Simulation summary

We ran transition-state theory on PBEsol on Cu/Cu(111), single adatom at an A-type step with alternating Cu and W edge atoms (remark: the same calculation in r2SCAN+rVV10 missed its lab check on barriers; the added element's arrangement is assumed) and found that its hopping rate per path along the step edge, at its foot, at 25 °C is 150000 s⁻¹, its hopping rate per path along the step edge, at its foot, at 100 °C is 4.6e+06 s⁻¹, its hopping rate per path along the step edge, at its foot, at 250 °C is 2.3e+08 s⁻¹ and its hopping rate per path along the step edge, at its foot, at 400 °C is 2.1e+09 s⁻¹. When a single Al atom adsorbed at a close-packed step of Mo(110) is calculated with transition-state theory on RPBE with r2SCAN+rVV10's prefactor (remark: the same calculation in r2SCAN+rVV10 missed its lab check on barriers), the hopping rate per path along the step edge, at its foot, at 25 °C is 140000 s⁻¹, the hopping rate per path along the step edge, at its foot, at 100 °C is 4.4e+06 s⁻¹, the hopping rate per path along the step edge, at its foot, at 250 °C is 2.3e+08 s⁻¹ and the hopping rate per path along the step edge, at its foot, at 400 °C is 2.1e+09 s⁻¹. We ran transition-state theory on PBEsol on a single adsorbed Ru atom at a B step on Ru(0001) with a triangular microfacet and an ordered Ti in every third edge site (remark: the same calculation in r2SCAN+rVV10 missed its lab check on barriers; the adatom is metastable, as it's lower once it enters or rearranges the surface; functionals disagree on its spin; the added element's arrangement is assumed) and found that its hopping rate per path along the step edge, at its foot, at 25 °C is 180 s⁻¹, its hopping rate per path along the step edge, at its foot, at 100 °C is 17000 s⁻¹, its hopping rate per path along the step edge, at its foot, at 250 °C is 3.3e+06 s⁻¹ and its hopping rate per path along the step edge, at its foot, at 400 °C is 6e+07 s⁻¹. When an isolated rhodium adatom at an A step on Rh(111) is calculated with transition-state theory on PBEsol (remark: the same calculation in r2SCAN+rVV10 missed its lab check on barriers), the hopping rate per path along the step edge, at its foot, at 25 °C is 0.29 s⁻¹, the hopping rate per path along the step edge, at its foot, at 100 °C is 130 s⁻¹, the hopping rate per path along the step edge, at its foot, at 250 °C is 140000 s⁻¹ and the hopping rate per path along the step edge, at its foot, at 400 °C is 6.7e+06 s⁻¹.